First-principles data

GeSi$_5$N$_8$ in #6, +1.6% biaxial strain in the (001) plane, other dimensions held; GFN1-xTB (tight binding); total energy per atom referenced to zero strain 7.752 meV atom⁻¹; mean in-plane normal stress in the tension-positive convention 6.454 GPa
GeSiN$_2$O in #8, +1% biaxial strain in the (001) plane; CHGNet 0.3.0+D3(BJ) (machine-learned potential); total energy per atom referenced to zero strain 1.225 meV atom⁻¹; mean in-plane normal stress in the tension-positive convention 1.546 GPa
Mo2Ru3 in R-3m, +2% biaxial strain in the (10-10) plane, other dimensions held; SevenNet-0 (machine-learned potential); total energy per atom referenced to zero strain 20.65 meV atom⁻¹; mean in-plane normal stress in the tension-positive convention 10.58 GPa
In2GaAs3 in P3m1, +4.5% biaxial strain in the (0001) plane; PBEsol; total energy per atom referenced to zero strain 36.42 meV atom⁻¹; mean in-plane normal stress in the tension-positive convention 4.627 GPa
cubic cesium lead fluoride in #221, +1% uniaxial strain along [111]; PBE+D3(BJ); total energy per atom referenced to zero strain 0.221 meV atom⁻¹; applied uniaxial stress (σ > 0 for tension) 0.298 GPa
GaAl2P3 in P3m1, -1.5% biaxial strain in the (11-20) plane, other dimensions held; GFN1-xTB (tight binding); total energy per atom referenced to zero strain 4.969 meV atom⁻¹; mean in-plane normal stress in the tension-positive convention -2.609 GPa
nickel molybdenum silicide Ni$_6$MoSi$_6$ in #191, +2.4% biaxial strain in the (0001) plane; MACE-MPA-0 (machine-learned potential); total energy per atom referenced to zero strain 15.97 meV atom⁻¹; mean in-plane normal stress in the tension-positive convention 8.395 GPa
indium gallium aluminum phosphide In$_2$GaAlP$_4$ in #115, +0.5% biaxial strain in the (001) plane; GFN1-xTB (tight binding); total energy per atom referenced to zero strain 0.333 meV atom⁻¹; mean in-plane normal stress in the tension-positive convention 0.445 GPa
cesium potassium tin chloride CsKSnCl$_6$ in #216, -2.4% uniaxial strain along [001], other dimensions held; rev-vdW-DF2; total energy per atom referenced to zero strain 1.288 meV atom⁻¹; applied uniaxial stress (σ > 0 for tension) -0.600 GPa
Bi$_5$SbSe$_6$ in #156, +6.75% shear strain between [1-100] and [0001]; GFN1-xTB (tight binding); total energy per atom referenced to zero strain 10.47 meV atom⁻¹; shear component of the stress tensor 1.809 GPa
Ag-Cu-Al compound Ag$_2$Cu$_2$Al in #160, +2.4% uniaxial strain along [0001]; BLYP; total energy per atom referenced to zero strain 2.824 meV atom⁻¹; applied uniaxial stress (σ > 0 for tension) 2.231 GPa
CuBiSCl$_2$ in #63, -1% uniaxial strain along [100]; PBE+D3(BJ); total energy per atom referenced to zero strain 0.333 meV atom⁻¹; applied uniaxial stress (σ > 0 for tension) -0.419 GPa
hafnium tantalum niobium nitride HfTaNbN$_3$ in #11, -2.4% uniaxial strain along [100]; PET-OMat-S (machine-learned potential); total energy per atom referenced to zero strain 5.526 meV atom⁻¹; applied uniaxial stress (σ > 0 for tension) -6.172 GPa
strontium lead titanium oxide SrPbTi$_2$O$_6$ in #25, +0.8% biaxial strain in the (100) plane; PBEsol; total energy per atom referenced to zero strain 0.870 meV atom⁻¹; mean in-plane normal stress in the tension-positive convention 1.681 GPa
hafnium titanium nitride HfTi$_7$N$_8$ in #10, -0.5% biaxial strain in the (100) plane; GFN1-xTB (tight binding); total energy per atom referenced to zero strain 0.359 meV atom⁻¹; mean in-plane normal stress in the tension-positive convention -2.026 GPa
NbWS$_2$Se$_2$, nanosheet, +1.5% biaxial strain in its plane; PET-OMat-S (machine-learned potential); total energy per atom referenced to zero strain 5.422 meV atom⁻¹; average in-plane stress (tensile positive) 1.797 N/m
MoSTe in #160, -0.8% biaxial strain in the (0001) plane; r2SCAN+D3(BJ); total energy per atom referenced to zero strain 1.946 meV atom⁻¹; mean in-plane normal stress in the tension-positive convention -1.726 GPa
ZrO2 in Pca21, -3.6% biaxial strain in the (100) plane, other dimensions held; PET-OMat-S (machine-learned potential); total energy per atom referenced to zero strain 43.98 meV atom⁻¹; mean in-plane normal stress in the tension-positive convention -16.76 GPa
Sn2GeTe3 in P-3m1, +2% biaxial strain in the (11-20) plane, other dimensions held; PET-MAD-S 1.6 (machine-learned potential); total energy per atom referenced to zero strain 6.978 meV atom⁻¹; mean in-plane normal stress in the tension-positive convention 1.761 GPa
vanadium hafnium tantalum carbide VHfTaC$_3$ in #164, +1.6% uniaxial strain along [0001]; PET-OMat-S (machine-learned potential); total energy per atom referenced to zero strain 3.358 meV atom⁻¹; applied uniaxial stress (σ > 0 for tension) 6.276 GPa
hexagonal La2O3 in P-3m1, -3% biaxial strain in the (0001) plane; revPBE; total energy per atom referenced to zero strain 21.94 meV atom⁻¹; mean in-plane normal stress in the tension-positive convention -7.157 GPa
ScSb$_3$Se$_2$Te$_4$, nanosheet, +4.8% uniaxial strain in its plane, at right angles to a shortest lattice vector, other dimensions held; PET-OMAD-S+D3(BJ) (machine-learned potential); total energy per atom referenced to zero strain 9.583 meV atom⁻¹; uniaxial stress as force per unit width (positive for tension) 2.128 N/m
MgZnO2 in R-3m, -0.75% uniaxial strain along [0001]; rigid-ion Morse (force field); total energy per atom referenced to zero strain 0.460 meV atom⁻¹; applied uniaxial stress (σ > 0 for tension) -2.106 GPa
2H-copper indium oxide, -3% biaxial strain in the (0001) plane; PBEsol; total energy per atom referenced to zero strain 16.36 meV atom⁻¹; mean in-plane normal stress in the tension-positive convention -6.216 GPa